Simulation summary

LAK on r²SCAN geometries run on non-crystalline InGaZnO₄, O atom (bonded to 1 In and 2 Ga; 2.91 Å from the defect) at an O vacancy (charge 0; the missing O was bonded to 2 In and 1 Ga; nearest metals Ga at 1.7 Å, In at 1.9 Å, In at 2.7 Å, In at 3.5 Å and In at 3.6 Å) (remark: such values missed their lab check; a learned potential made the glass) finished: ¹⁷O QCC (C_Q) = 4.27 MHz